Calculated properties

When tetragonal TaGeNi₁₂Ga₂ in I4/mmm ((001) biaxial strain, ε = -4.5%) is calculated with r2SCAN meta-GGA, the mean density of states in a window of roughly ±0.4 eV centred on EF is 0.685 states/eV per atom, the strain energy is 39.17 meV atom⁻¹ and the average in-plane stress (σxx + σyy)/2 (tensile > 0) is -14.08 GPa.